Computed values

| Compound | Symmetry | System | Theory | Remark | Isotropic ⁶⁹Ga hyperfine coupling a [MHz] | Axial ⁶⁹Ga hyperfine coupling b (A∥ = a + 2b) [MHz] |
|---|---|---|---|---|---|---|
| beta-Ga2O3 | C2/m | Ca on Ga's site, charge 0, spin 1/2, on the Ga site with 6 O at a mean 2.00 Å, about C1 symmetry, nucleus: Ga with 6 O at 1.94 to 2.08 Å, 4.41 Å from the atom with the most spin | HSE06 hybrid DFT | the isotropic part lacks core polarization | -8.39 | 0.71 |